{"compound": "α-aluminum oxide", "system": "substitutional silicon on the aluminum site (SiAl), charge 0, spin 1/2, about C3 symmetry, nucleus: Al with 6 O at 1.84 to 1.98 Å, 3.37 Å from the atom with the most spin, mean of 3 alike", "method": "r2SCAN on HSE06 geometries", "remark": "this charge is never the stable one", "aluminum-27 nuclear quadrupole coupling eQV_zz/h [MHz]": 2.52, "net spin within the atom's Voronoi cell [electrons]": 0.004}
{"compound": "wurtzite aluminum nitride", "system": "substitutional phosphorus on the aluminum site (PAl), charge -3, spin 1/2, about C1 symmetry, nucleus: Al with 4 N at 1.85 to 1.90 Å, 4.67 Å from the atom with the most spin", "method": "HSE06", "remark": "this charge is never the stable one", "aluminum-27 nuclear quadrupole coupling eQV_zz/h [MHz]": -3.15, "η": 0.65, "net spin within the atom's Voronoi cell [electrons]": 0.006, "site-projected net spin of s character (PAW sphere) [electrons]": 0.001, "PAW-sphere p spin population of the atom [electrons]": 0.002, "d-orbital spin population in the atom's PAW sphere [electrons]": 0.001}